1. Mn3(SeO3)4 (space group P21/c, monoclinic): r2SCAN+U net magnetization 0.00 μB/atom
2. hexagonal ZnTiO3: r2SCAN κph,a (300 K, r2SCAN BTE) 6.45 W/(m·K), phonon thermal conductivity along b at room temperature from r²SCAN Boltzmann transport calculations 6.45 W/(m·K), κL along c at room temperature (r2SCAN-BTE) 5.23 W/(m·K), r2SCAN BTE mean free path Λ50 at 50% thermal conductivity accumulation at room temperature 32.6 nm, Tr(κL)/3 of the isotopically pure material at room temperature (BTE, r2SCAN functional) 6.09 W/(m·K), four-phonon contribution to the total scattering rate of heat-carrying phonons at room temperature (BTE, r2SCAN) 13.6 %